| Formula | Functional | High-frequency dielectric constant ε∞ | Lowest optical phonon frequency at Γ [cm⁻¹] | Highest optical phonon frequency for q → 0 including the nonanalytic term [cm⁻¹] | experiment |
|---|---|---|---|---|---|
| perovskite KTaO3 | r2SCANh | 4.63 | -37 | 812 | electronic permittivity 4.592 |